Computed values

crystal, functional, adatom–Pt bond length (shortest) at the lowest-barrier diffusion transition state [Å], height above the topmost atom of the clean surface at the saddle point of the lowest-barrier hop [Å], net Bader charge at the saddle point of the lowest-energy hopping path [e], "abs(ms) of the adatom from Hirshfeld partitioning, saddle point of the lowest-barrier hop [μ_B]"
single Cu adatom on 1.5% biaxially tensile-strained Pt(111), PBEsol, 2.40, 1.80, 0.33, 0.00